Si(100) (2×1) surface with two H per dimer, one on each dimer atom, reaction Si-H* + SiHCl3 → Si-SiHCl2* + HCl (ligand exchange on a hydrogen-ended surface), 1.18 nm² simulation cell / r²SCAN+rVV10 / R(H-Cl) in the transition-state geometry, new bond 1.89 angstrom / R(Si-Si) in the transition-state geometry, new bond 2.70 angstrom / R(Si-H) in the transition-state geometry, bond broken 1.74 angstrom / R(Si-Cl) in the transition-state geometry, bond broken 2.82 angstrom / lower bound on the imaginary frequency of the transition state 536 cm^-1
β-silicon nitride, silicon-site antimony, net magnetization 0 μB (q = -1), 1 μB (q = -2) / HSE06 (remark: it has rearranged away from the named sites) / mass-weighted displacement ΔQ between charge states -1 and -2 2.35 amu^½ Å / ΔR_max between charge states -1 and -2 0.18 angstrom
gas-phase reaction SCl → S + Cl / ωB97M(2)//PBE0-D3(BJ) (remark: not checked against measurements) / bond dissociation enthalpy at 298 K 277.5 kJ/mol
a-GaZnO (Ga:Zn = 1:2), Zn atom (bonded to 4 O; 2.36 Å from the defect) at an O vacancy (charge +2; the missing O was bonded to 4 Zn; nearest metals Zn at 2.1 Å, Zn at 2.4 Å, Zn at 2.5 Å, Zn at 2.9 Å and Ga at 3.0 Å) / r²SCAN (remark: not checked against measurements; a learned potential made the glass; includes a lasting rearrangement of the glass; without the cell's charged background, about 0.2 eV higher per unit of positive charge; with the core hole its sign may differ) / Zn 1s binding energy shift without final-state effects, relative to the Zn average in the defect-free film 0.18 eV / change in the atom's initial-state Zn 1s binding energy on introducing the defect 0.35 eV
benzaldehyde adsorbed on bare Cu2O(111), coverage 0.81 per nm², intact / HSE06-D3//r²SCAN+rVV10 / adsorbate binding energy Eb (more negative = stronger binding) -1.46 eV
amorphous InGaZnO4 of low density (5.24 g/cm³), O vacancy (charge +1; the missing O was bonded to 2 Ga and 1 Zn; nearest metals Ga at 1.8 Å, Ga at 1.8 Å, Zn at 2.2 Å, Ga at 3.2 Å and In at 3.4 Å) / HSE06 (remark: not checked against measurements; a learned potential made the glass) / excess energy over the mean of the next higher and next lower charge states (positive means never the ground state) 0.92 eV
α-cristobalite SiO2(101), θ(F) = 4.9 nm⁻², ligand transfer F* + Al(CH3)3 → CH3* + AlF(CH3)2, which hands CH3 to a top Si atom (originally bonded to 3 O and 1 F), in-plane supercell area: 1.63 nm2 / ωB97M-V//r²SCAN+rVV10 (remark: not checked against measurements) / pre-reaction adsorption energy, negative for a bound state -0.49 eV / energy of the separated products relative to the separated reactants -0.77 eV / final-state energy before desorption, relative to the separated reactants -1.43 eV / energy change on desorption of the gaseous product 0.66 eV
unsupported 8-cation-layer (011) slab cleaved from ferroelectric o-ZrO2 (Pca21), c as the polar axis, uptake of 1 NH3 per surface in a 38 Å² cell / r²SCAN+rVV10 (remark: the same calculation in HSE06 missed its lab check; it may have no barrier to the lower form; sensitive to the arrangement of H; only metastable; the k-mesh can miss a band edge) / ionisation energy from the bulk band edge (polarisation's positive face) 5.58 eV / ionisation potential from the bulk valence band maximum at the negatively polarised face 7.52 eV
freestanding (001)-oriented monoclinic HfO2 (P21/c) thin film with a thickness of 8 cation layers, with 2 adsorbed H2O per face in a 26 Å² surface unit cell / HSE06 on r²SCAN+rVV10 geometries (remark: not checked against measurements) / E_rel w.r.t. monoclinic P21/c bulk and H2O(g) at 0 K 6.0 meV per cation
a Si dangling bond (backed by three Si) near the interface of Al2O3/SiO2 on Si(001), 0.5 Å into the Si from interface 1, the upper (001) face of Si against SiO2 / HISS (remark: one site in one model; the same calculation in HSE06 failed its lab check) / effective correlation energy U_eff at charge state 0 1.22 eV
Cl adatom on clean GaN(10-10), adsorbate loading of 1.01 per nm² / r²SCAN+rVV10 / minimum Cl-Ga distance between adsorbate Cl and surface Ga 2.16 angstrom
F substituting for O in a TiN(001)/monoclinic ZrO2(010)/TiN(001) stack carrying 5.5 extra O atoms per nm², interface #1, 4.6 Å from the electrode's outermost atomic layer, in the monoclinic phase of ZrO2, CN = 3 (Zr), 9.2×10¹³/cm² / HSE06 (remark: one site in one model) / defect charge state q at the Fermi level of the electrode 1 e / number of electrons donated to the metal gate by the defect, Bader partitioning 0.42 / F–Zr bond length, the shortest bond of the F atom 2.17 angstrom / fluorine Bader charge -0.82 e